Calculations on Sn on Nb's site in B-Nb2O5 [C2/c] with r2SCAN with HSE06 band edges (remark: this method missed its lab check) yield a highest stable charge q of 1 e and a lowest stable charge state of -1 e.
Calculations on Al_{i} in zinc-blende gallium antimonide [F-43m] with DD-RSH-CAM (remark: a lower state may be missing; this method missed its lab check) yield a highest stable charge q of 1 e and a lowest stable charge state of 0.00 e.
Calculations on Zr on Ge's site in rutile GeO2 [P42/mnm] with DD-RSH-CAM yield a highest stable charge q of 1 e and a lowest stable charge state of 0.00 e.
With HSE06, we obtain for C on Al's site in YAl3N4 [Cm] (an ordered alloy, on the 2a site with 4 N neighbours at a mean 1.96 Å) (remark: a further charge may be stable; this method missed its lab check) a highest stable charge q of 1 e and a lowest stable charge state of -1 e.
Calculations on C_{i} in ferroelectric orthorhombic zirconia with DD-RSH-CAM (remark: a lower state may be missing; a further charge may be stable; this method missed its lab check) yield a highest stable charge q of 4 e and a lowest stable charge state of -2 e.
With r2SCAN+rVV10 with HSE06 band edges, we obtain for F on As's site in In3AlAs4 [P-43m] (an ordered alloy) a highest stable charge q of 2 e and a lowest stable charge state of 0.00 e.
Calculations on As_{O} in cubic strontium titanate [Pm-3m] with r2SCAN with HSE06 band edges (remark: a further charge may be stable; this method missed its lab check) yield a highest stable charge q of 5 e and a lowest stable charge state of -1 e.
With HSE06, we obtain for Co_{i} in 2H-molybdenum disulfide (remark: a lower state may be missing; this method missed its lab check) a highest stable charge q of 1 e.
With HSE06, we obtain for Co_{i} in zinc-blende indium phosphide (remark: a lower state may be missing; a further charge may be stable; this method missed its lab check) a highest stable charge q of 2 e and a lowest stable charge state of 0.00 e.
With HSE06, we obtain for Ir_{Zn} in wurtzite zinc oxide [P63mc] (remark: a further charge may be stable) a highest stable charge q of 3 e and a lowest stable charge state of 0.00 e.
With HSE06, we obtain for Re on W's site in free-standing monolayer 2H-WTe2 a highest accessible stable charge state q of 1 e and a most negative stable charge state of -1 e.
With HSE06, we obtain for O_{i} in ordered Ga0.125Al0.875N [Cm] (chemically ordered alloy) (remark: a lower state may be missing; this method missed its lab check) a highest stable charge q of 1 e and a lowest stable charge state of -2 e.
Calculations on Co_{i} in m-hafnium oxide with HSE06 (remark: a lower state may be missing; this method missed its lab check) yield a highest stable charge q of 3 e and a lowest stable charge state of -1 e.
With HSE06, we obtain for Ta_{i} in zinc-blende aluminum arsenide [F-43m] (remark: a lower state may be missing; this method missed its lab check) a highest stable charge q of 2 e and a lowest stable charge state of 0.00 e.
With r2SCAN with HSE06 band edges, we obtain for Ta_{i} in α-silicon nitride [P31c] (remark: a lower state may be missing; a charge may not be stable; the carriers may be the host's own) a highest stable charge q of 4 e.
With DD-RSH-CAM, we obtain for Zr_{Al} in ordered In0.125Al0.875N [Cm] (ordered alloy, Wyckoff position 4b, coordinated by 4 N at an average distance of 1.90 Å) (remark: a further charge may be stable; this method missed its lab check) a highest stable charge q of 1 e and a lowest stable charge state of 0.00 e.
Calculations on Ag adatom on free-standing monolayer 2H-WS2 with HSE06 yield a highest accessible stable charge state q of 1 e and a most negative stable charge state of 0.00 e.
With HSE06, we obtain for C_{i} in YAG (YAG) [Ia-3d] (remark: a lower state may be missing; this method missed its lab check) a highest stable charge q of 4 e and a lowest stable charge state of -2 e.
With r2SCAN with HSE06 band edges, we obtain for Cu_{i} in ordered Hf0.5Zr0.5O2 [P-1] (chemically ordered alloy) (remark: a further charge may be stable; a lower state may be missing) a highest stable charge q of 3 e and a lowest stable charge state of -1 e.
With r2SCAN with HSE06 band edges, we obtain for Sb on Ga's site in wurtzite GaN [P63mc] (remark: a further charge may be stable) a highest stable charge q of 2 e and a lowest stable charge state of 0.00 e.
With DD-RSH-CAM, we obtain for Hf_{In} in wurtzite indium nitride (remark: a further charge may be stable; this method missed its lab check) a highest stable charge q of 1 e and a lowest stable charge state of 0.00 e.
Calculations on P_{O} in trigonal yttrium oxyfluoride with HSE06 (remark: a further charge may be stable; not checked against measurements) yield a highest stable charge q of 5 e and a lowest stable charge state of -1 e.
Calculations on Ge_{Hf} in 1T-hafnium disulfide [P-3m1] with r2SCAN+rVV10 with HSE06 band edges (remark: a charge may not be stable) yield a highest stable charge q of 2 e.
Calculations on H_{N} in Ta3N5 (tantalum(V) nitride) [Cmcm] (8f Wyckoff site, 3 Ta neighbours, mean distance 2.01 Å) with HSE06 (remark: a further charge may be stable) yield a highest stable charge q of 2 e and a lowest stable charge state of 0.00 e.
Calculations on Na_{i} in zinc-blende ZnTe with DD-RSH-CAM (remark: a lower state may be missing; this method missed its lab check) yield a highest stable charge q of 1 e and a lowest stable charge state of 0.00 e.
With DD-RSH-CAM, we obtain for Al_{As} in monoclinic arsenic triselenide [P21/c] (occupying 4e with 3 Se neighbours at an average 2.42 Å) (remark: a further charge may be stable; a charge may not be stable) a highest stable charge q of 0.00 e.
With r2SCAN with HSE06 band edges, we obtain for Bi_{Si} in Si2ON2 (disilicon dinitride oxide) [Cmc21] (remark: a further charge may be stable; this method missed its lab check) a highest stable charge q of 1 e and a lowest stable charge state of -4 e.
With HSE06, we obtain for Be on Al's site in ScAl7N8 [Cm] (an ordered alloy, on the 2a site with 4 N neighbours at a mean 1.91 Å) (remark: the carriers may be the host's own; a charge may not be stable; not checked against measurements) a highest stable charge q of 1 e.
Calculations on B_{P} in ordered InAs0.25P0.75 [P-43m] (chemically ordered alloy) with r2SCAN+rVV10 with HSE06 band edges (remark: a further charge may be stable) yield a highest stable charge q of 0.00 e and a lowest stable charge state of -2 e.
With r2SCAN with HSE06 band edges, we obtain for Cr_{i} in α-gallium oxide (remark: a lower state may be missing; a charge may not be stable; the carriers may be the host's own; a further charge may be stable) a highest stable charge q of 6 e.
With r2SCAN with HSE06 band edges, we obtain for Li_{i} in bixbyite indium oxide [Ia-3] (remark: a lower state may be missing) a highest stable charge q of 1 e and a lowest stable charge state of 0.00 e.
With HSE06, we obtain for Zn_{Al} in CuAu-ordered Ga0.5Al0.5As [P-4m2] (chemically ordered alloy) (remark: not checked against measurements) a highest stable charge q of 0.00 e and a lowest stable charge state of -1 e.